{"formula": "initially bare Si(100), with buckled dimers (p(2×2)), after adding 13.5 F per nm²", "case": "one impact of a neutral 15 eV Ar atom, incident along the normal, on a line that passes 0.72 Å from F 1.0 Å above the top and 1.81 Å from Si 0.2 Å below the top, slab at 0 K, depths below the host's highest atom, negative above it", "xc": "r2SCAN molecular dynamics", "remark": "one trajectory, not a mean", "depth of the projectile (at 80.7 fs) [Å]": -1.30, "depth of the projectile (at 113.7 fs) [Å]": -1.54, "depth of the projectile (at 146.6 fs) [Å]": -1.92, "depth of the projectile (at 206.5 fs) [Å]": -2.71, "depth of the projectile (at 236.5 fs) [Å]": -3.12}